Simulation summary

| crystal | space group | theory | result |
|---|---|---|---|
| Hf-Pt-Rh compound Hf4PtRh | P4/mmm | GGA-PBEsol | density of states N(E) averaged over approximately EF ± 0.2 eV 0.677 states/eV per atom; G_Hill 64.45 GPa; VRH-averaged elastic modulus E 170.8 GPa; elastic modulus C11 242.1 GPa; elastic modulus C12 133.7 GPa; elastic modulus C13 131.8 GPa |
| SrZn3Ag2 | P6/mmm | r²SCAN | density of states N(E) averaged over approximately EF ± 0.2 eV 0.445 states/eV per atom; Drude ħω_p (rms average over x, y and z) 6.613 eV; bare in-plane plasma frequency ωp,ab 6.314 eV; ħω_p,c 7.173 eV; ⟨ρλ⟩ (orientational average) 10.89 10⁻¹⁶ Ω m²; ρλ perpendicular to the c-axis 11.44 10⁻¹⁶ Ω m² |
| TiAgZn | P-6m2 | r²SCAN | density of states N(E) averaged over approximately EF ± 0.2 eV 0.653 states/eV per atom; average band velocity magnitude at EF 3.470 10⁵ m/s |
| Pt2Cu2AsPS4 | Cm | r2SCAN+SOC | density of states N(E) averaged over approximately EF ± 0.2 eV 0.045 states/eV per atom |
| Cu2Co | P-3m1 | r²SCAN | density of states N(E) averaged over approximately EF ± 0.2 eV 0.673 states/eV per atom; spin polarisation of the electronic states near the Fermi level -53.64 %; largest atomic spin magnetic moment 1.935 μ_B |
| Ni-Ag compound NiAg | R-3m | WC | density of states N(E) averaged over approximately EF ± 0.2 eV 1.123 states/eV per atom; average band velocity magnitude at EF 2.640 10⁵ m/s; spin polarisation of the electronic states near the Fermi level -66.31 %; largest atomic spin magnetic moment 0.574 μ_B |
| Sc-Hf-Au compound ScHfAu2 | Fm-3m | DFT-LDA | density of states N(E) averaged over approximately EF ± 0.2 eV 0.988 states/eV per atom; average band velocity magnitude at EF 3.990 10⁵ m/s |
| CdCN2 | R-3m | DFT-LDA | density of states N(E) averaged over approximately EF ± 0.2 eV 0.200 states/eV per atom; average band velocity magnitude at EF 3.757 10⁵ m/s |